## rhombohedral MnNiI₂ in No. 160
r2SCAN+rVV10 results
ρ: 5.94 g cm⁻³
E_hull (compound itself excluded from the hull): 417 meV/atom
E_coh: 3.01 eV/atom

## TlCdVO4 in P63
DFT-r2SCAN results
ρ: 5.48 g cm⁻³
E_hull (compound itself excluded from the hull): 48 meV/atom
E_coh: 4.60 eV/atom

## tetragonal EuCa₂SiO₅ in No. 99
DFT-r2SCAN results
ρ: 5.28 g cm⁻³
E_hull (compound itself excluded from the hull): 154 meV/atom
E_coh: 5.91 eV/atom

## orthorhombic SnMnO₄ in No. 18
r2SCAN+U results
ρ: 6.26 g cm⁻³